{"formula": "Ti4C2AsSe", "sg": "P-6m2", "xc": "DFT-LDA", "V/N [Å3/atom]": 12.8}
{"formula": "Pd3S", "sg": "Cmcm", "case": "-1% biaxial strain in the (010) plane", "xc": "MACE-MPA-0 (machine-learned potential)", "V/N [Å3/atom]": 15.8}
{"formula": "W2Ru5Ni", "sg": "Amm2", "case": "-1% biaxial strain in the (001) plane", "xc": "DFT (PBEsol)", "V/N [Å3/atom]": 13.3}
{"formula": "Ti3Ni", "sg": "I4/mmm, no. 139", "xc": "PET-OMat-S (machine-learned potential)", "V/N [Å3/atom]": 15.2}